First-principles data

compound & symmetry & case & functional & remark & result \\
\hline
EtCpH adsorbed on Al/Ir-terminated IrAl(110) & - & EtCpH: 1-ethylcyclopentadiene & detailed balance with unit sticking on rev-vdW-DF2 & this method missed its lab check on binding energies & log10 of the thermal desorption rate constant k$_{des}$ in s⁻¹ at 200 °C -2.5; log10 of the thermal desorption rate constant k$_{des}$ in s⁻¹ at 300 °C 1.2; log10 of the thermal desorption rate constant k$_{des}$ in s⁻¹ at 400 °C 3.8 \\
isolated Cu(ads) on biaxially strained Ta(110) (ε = −3%, compressive) & - & - & DFT-PBEsol & not checked against measurements & lowest-barrier direction's hop activation energy 0.314 eV \\
Pd$_{2}$B & Pnnm, #58 & r²SCAN geometry, c < a < b setting & r2SCAN with spin–orbit coupling + Boltzmann transport with a constant mean free path & the same calculation in r2SCAN missed its lab check; so anisotropic that a polycrystal's value can lie far from the mean & apparent carrier density 1/(e·abs(⟨R$_{H}$⟩)) at 295 K 6.87 ×10²² cm⁻³; Hall mobility μ$_{H}$ at 295 K per nanometer of mean free path 0.753 cm²/(V s) \\
zincblende GaN with 33.3% Sc cation substitution & - & stress-free, Ga$_{32}$Sc$_{16}$N$_{48}$ SQS supercell, one configuration & r2SCAN+rVV10 & not checked against measurements & relative energy with respect to the wurtzite phase 29.8 meV per formula unit \\